Simulation summary

Q: What does PBEsol on r2SCAN geometries give for substitutional boron on an tantalum site in a-Ta₅₀C₂₅N₂₅ (avg. over sites) (remark: not checked against measurements; a learned potential made the glass; some hops differ from the host atom's; only 1 site gave a value; sites were chosen for an easy hop of the host's atom)?
A: The binding energy to a neighboring Ta vacancy (positive = attractive) is -0.53 eV and the vacancy-assisted diffusion activation energy measured from the Ta self-diffusion value (difference of migration barriers, less the binding to the vacancy) is 0.38 eV.

Task: estimate the PBEsol on r2SCAN geometries result for the Rh_{Ta} defect in trigonal Ta₂N (ditantalum nitride) (P-31m, #162) (remark: not checked against measurements).
Answer: dissolution energy of Rh with elemental bulk Rh and Ta as reference states 2.22 eV

Q: What does r²SCAN give for Ni at the coincidence interface of Ir(111) with Ta-terminated WC-type TaN(0001) (substituting for Ir 1.3 Å from the interface plane, one solute atom per 1.02 nm², matched at 16:13 surface cells, rotated by 13.9°, TaN strained by 2.7% and 2.7%) (remark: not checked against measurements; an idealized interface, with no sites tried inside the TaN)?
A: The impurity segregation energy with respect to the substitutional position in bulk Ir (negative = attractive) is -0.31 eV.

Task: estimate the HSE06-D3(BJ)//r2SCAN+rVV10 result for the etch step (*F)2(*O)(*OH)2AlF → the surface without it + AlF3(g) (AlF3 leaving; once the site has reacted with 3 HF) on bare (1-102)-oriented α-Al₂O₃ surface (1.22 nm² slab model) (remark: not checked against measurements; other bonds change too).
Answer: reaction energy (products separated) 3.92 eV and desorption energy E_des of the volatile product 3.57 eV

Task: estimate the HSE06 on r2SCAN geometries result for an In atom (bonded to 6 O; 3.63 Å from the defect) at an O vacancy holding two H (charge 0; as two H on metals; the missing O was bonded to 4 In; nearest metals In at 2.1 Å, In at 2.2 Å, In at 2.3 Å, In at 2.4 Å and Ga at 3.2 Å) in amorphous In-Ga-Zn oxide (In:Ga:Zn = 4:1:1) (remark: such values missed their lab check, which had only other elements; a learned potential made the glass; the sign means little, as η is near 1).
Answer: ¹¹⁵In nuclear quadrupole coupling constant (C_Q) 158 MHz

Task: estimate the DD-r2SCAN result for the Fe_{Si} defect in zinc-blende silicon carbide (total magnetic moment 2 μB for q = +2 and 1 μB for q = +1) (remark: the spin is unsure; such barriers missed their lab check, and real ones can be far lower).
Answer: hole capture barrier E_b (classical, CCD, initial charge state q = +1) 0.06 eV and ΔE_b for h⁺ capture (Marcus), initial charge state +1 0.06 eV

Task: estimate the PBEsol on r2SCAN geometries result for S on Hf's site at the I2 stacking fault on (0001) in hexagonal Hf (hafnium) (P6₃/mmc, #194) (remark: not checked against measurements; the defect leaves one of the sites that were tried; a lower structure may be missing).
Answer: segregation energy at the site closest to the fault plane (negative = bound) -0.730 eV

Q: What does RPBE on rescaled r2SCAN geometries give for P trapped at a vacancy of N in orthorhombic MoN (molybdenum mononitride) (Pnma, #62) (P adjacent to 6 Mo and 6 N, including the cost of creating the N vacancy, relative to gas-phase P2 and pure nitrogen) (remark: not checked against measurements; the defect's cell may have distorted, which slightly raises its energy)?
A: The solution energy E_sol excluding zero-point energy is 1.10 eV and the dissolution energy with r2SCAN zero-point correction is 1.16 eV.

Task: estimate the r2SCAN+rVV10 result for a gain peak (mostly the C-C stretch of CH3 bonded to C) in the infrared difference spectrum (after less before, reacting groups only, field normal to the surface, 20 cm-1 line width) of the step Cu(acac)2 → Cu(acac)* + acac* on Ru(0001) with no preadsorbed species (A_cell = 1.0 nm²) (remark: such values missed their lab check in r2SCAN+rVV10; the product may have lower forms).
Answer: vibrational frequency in the harmonic approximation 1216 1/cm

Q: What does r²SCAN give for an O atom (neighbours Ga at 1.93 Å (which has 5 O), Ga at 1.95 Å (5 O), In at 2.27 Å (6 O), In at 2.47 Å (6 O)) in amorphous In-Ga-Zn-O (In:Ga:Zn = 3:2:1) (no defects, quench #7) (remark: not checked against measurements; a learned potential made the glass)?
A: The initial-state O 1s binding energy relative to the average for oxygen in the defect-free film is 0.15 eV.

Task: estimate the r²SCAN result for an In atom (bonded to 6 O at 2.05 to 2.43 Å) (the lower in coupling of 2 such) in amorphous indium-gallium oxide (1:1 In:Ga) (no defects, quench #7) (remark: such values missed their lab check, which had only other elements; a learned potential made the glass).
Answer: ¹¹⁵In nuclear quadrupole coupling constant (C_Q) -378 MHz and EFG asymmetry parameter η 0.41

Q: What does r²SCAN give for anatase TiO₂ (I41/amd) doped with Sn on 1.56% of the Ti sites (4.6×10²⁰ cm⁻³) (periodically doped with neutral impurities, r2SCAN cell parameters from before doping) (remark: not checked against measurements)?
A: The mean normal strain (ε_xx + ε_yy + ε_zz)/3 on freeing the cell is 0.113 %, the Δc/c upon cell relaxation is 0.222 %, the relative change in lattice parameter perpendicular to c at zero stress is 0.058 %, the linear lattice strain per unit dopant concentration is 2.47 Å3 and the calculated band gap change due to dopant-induced lattice strain alone is 0.002 eV.